Crystal & Space group & System & Method & Calculated lowest direct band-gap energy E_dir [eV] \\
\hline
silver tantalum chloride AgTaCl6 & R-3 & P = 1.5 GPa & HSE06 & 3.178 \\